First-principles data

LAK run on Ti4Nb3Al9 (P4/mmm), neutral Nb-on-Al antisite (next to 8 Al and 4 Ti), 32-atom cell finished: DOS within ~0.4 eV of E_F = 0.542 states/eV per atom